Computed values

Q: What does PBEsol on r2SCAN geometries give for one impact of a neutral 50 eV Ar atom on bare Si(100), with buckled dimers (p(2×2)) (incident at 30° from the normal, on a line that passes 0.69 Å from Si at the top and 1.27 Å from Si 1.4 Å below the top, slab at 0 K) (remark: not checked against measurements; not converged with the k-mesh; one trajectory, not a mean)?
A: The E(relaxed slab) + E(departed species at rest) − E(initial slab) − E(free projectile) is 7.37 eV.